{"formula": "free-standing (112) slab of tetragonal (P42/nmc) ZrO2 with 8 cation layers", "case": "Miller indices referred to a 3.6 × 3.6 × 5.2 Å cell, 1 HF adsorbed per 37 Å² surface cell on each side", "xc": "r2SCAN+rVV10", "remark": "not checked against measurements; it may have no barrier to the lower form; only metastable", "interlayer relaxation between cation layers 3 and 4 relative to the bulk (numbered from the surface, averaged over both faces) [%]": 0.2, "interlayer relaxation between cation layers 4 and 5 relative to the bulk (numbered from the surface, averaged over both faces) [%]": -0.5}